{"compound": "amorphous In-Zn oxide (In:Zn = 1:3)", "system": "Zn atom (bonded to 4 O at 1.94 to 1.99 Å), defect-free, quenched sample 3", "method": "r2SCAN with semicore states", "remark": "such values missed their lab check; a learned potential made the glass; the sign means little, as η is near 1", "quadrupole coupling C_Q of ⁶⁷Zn [MHz]": 14.0}
{"compound": "beta-Si3N4", "system": "substitutional Au impurity at the Si site (Au_{Si}), charge -2, spin 1/2, about C1 symmetry, nucleus: N with 2 Si at 1.65 Å and 1 Au at 2.04 Å, 2.04 Å from the atom with the most spin", "method": "r2SCAN on HSE06 geometries", "quadrupole coupling eQVzz/h of ¹⁴N [MHz]": -2.08, "net spin on the atom (in its Voronoi cell) [electrons]": 0.088}